[RPA@r2SCAN] Ta2WTi in Fm-3m: ΔEf = 0.00 eV atom⁻¹
[PBEsol] Cs2Al2P2S in C2/m, no. 12: lowest optical phonon frequency at Γ (imaginary shown as negative) = 51.95 1/cm, ε∞ (isotropic average) = 5.934, mean long-wavelength refractive index = 2.436
[r2SCAN+D3(BJ)-ATM] BaPdGe3 in I4mm, no. 107, -3% uniaxial strain along [110]: mean atomic volume = 21.3 Å^3/atom
[MACE-MPA-0+D3(BJ) (machine-learned potential)] TiSn2S3Se3 in R3, no. 146: single-crystal elastic constant C44 = 11.28 GPa, isotropic Poisson ratio (VRH) = 0.246
[PBEsol] Ca2Cu3Sn in R-3m, no. 166: bulk resistivity at room temperature = 18.6 μΩ-cm
[PBEsol] TiSiC2 in R3m, no. 160, at 3 GPa: cell length a = 3.153 Å, cell length c = 15.91 Å, density ρ = 3.635 g/cm3, avg. NN distance rNN = 1.918 Å, shortest Si nearest-neighbour distance = 1.891 Å, maximum distance from Si to its first-shell neighbors = 1.908 Å
[PBEsol] TiCoCuAl in Pmmm: speed of sound (shear waves, polycrystal) = 3.237 km/s, Debye temperature from elastic constants = 463.0 K
[HSE06] VS2 (vanadium disulfide) in P42/mnm, no. 136: mean atomic volume = 16.9 Å^3/atom
[PBEsol+DMFT] YRh3B2 in P6/mmm, no. 191: largest paramagnetic-state d-shell local moment at long times = 0.048 Bohr magnetons, largest instantaneous d-shell moment m_inst = 1.247 Bohr magnetons, quasiparticle mass renormalisation = 1.064
[optB88-vdW] Li2MgHgN2 in R3m: mean atomic volume = 12.2 Å^3/atom
[MACE-MPA-0 (machine-learned potential)] Al6P3SbAs2 in Cm: Debye temperature from elastic constants = 394.7 K
[LDA] PbBeSnTe3 in Imm2, no. 44: density of states within about 0.2 eV of the Fermi energy = 0.147 states/eV per atom
[WC] CdZn3S3Te in Cm, +1.5% uniaxial strain along [100]: theoretical Eg (direct) = 0.259 eV
[HSE06] Ti4Ta4SiGe3 in Amm2, no. 38, +2.4% biaxial strain in the (100) plane, other dimensions held: density of states within about 0.4 eV of the Fermi energy = 0.439 states/eV per atom, ΔE vs. the undeformed cell = 24.72 meV atom⁻¹, avg. in-plane stress (+ = tension) = 9.246 GPa
[PBEsol] SnHgTeSe in Cm (remark: without LO-TO splitting): ω_max(Γ) = 157 1/cm
[r2SCAN] zincblende cobalt mononitride, at 3 GPa: density of states within about 0.2 eV of the Fermi energy = 0.710 states/eV per atom, mean Fermi velocity ⟨vF⟩ = 5.015 10⁵ m/s
[r2SCAN] SrCdOSe in P63mc, on the lattice of BaCdOSe: lowest optical phonon frequency at Γ (imaginary shown as negative) = 33.62 1/cm, ε∞ (isotropic average) = 4.850, mean long-wavelength refractive index = 2.202
[r2SCAN] Ba9Te2Se in C2/m, no. 12: density of states within about 0.4 eV of the Fermi energy = 1.225 states/eV per atom
[PET-MAD-S 1.6 (machine-learned potential)] ordered HgSe0.75Te0.25 in P3m1, no. 156: GH = 11.95 GPa, VRH Young's modulus = 32.86 GPa, single-crystal elastic constant C11 = 60.49 GPa, single-crystal elastic constant C12 = 38.61 GPa, single-crystal elastic constant C13 = 30.11 GPa, single-crystal elastic constant C33 = 76.46 GPa
[HISS] Zr2CN in P3m1: theoretical Eg = 0.00 eV
[HSE06] TiNbNi2Zn2 in P-3m1, no. 164, at 20 GPa (remark: doubtful): density of states within about 0.2 eV of the Fermi energy = 0.320 states/eV per atom
[OFR2] Ba2GaO3Cl in P4/nmm: theoretical Eg = 1.81 eV
[LDA] Zr2RuSi2 in Immm, no. 71: density of states within about 0.2 eV of the Fermi energy = 0.585 states/eV per atom
[rVV10] SrBi2S4 in R-3m, no. 166: lowest optical phonon frequency at Γ (imaginary shown as negative) = 29.44 1/cm
[PET-OMat-S (machine-learned potential)] Mg2Cd2S3Se in R3m, no. 160: lowest optical phonon frequency at Γ (imaginary shown as negative) = 32.00 1/cm
[DD-r2SCANH+SOC] Hf2Sn3S10 in P-3m1, no. 164, +1.8% shear strain between [11-20] and [0001]: theoretical Eg (direct) = 2.788 eV
[r2SCAN+D3(BJ)] TiZr2S2Se4 in C2/m, no. 12, +2.25% biaxial strain in the (010) plane: lowest optical phonon frequency at Γ (imaginary shown as negative) = -53.68 1/cm
[HSE06] HfRu2Sb in P4/mmm, no. 123 (remark: doubtful: it includes the strain energy of another functional's geometry): ΔEf = -0.64 eV atom⁻¹
[MACE-MPA-0 (machine-learned potential)] Sn11C in P3m1: lowest optical phonon frequency at Γ (imaginary shown as negative) = 17.63 1/cm
[r2SCAN] InBSb2 in P-4m2: lowest optical phonon frequency at Γ (imaginary shown as negative) = 27.06 1/cm
[PBEsol] NiPtO3 in R-3, no. 148: mean atomic volume = 10.3 Å^3/atom
[PBEsol] PbGe5 in P63mc: K0 = 56 GPa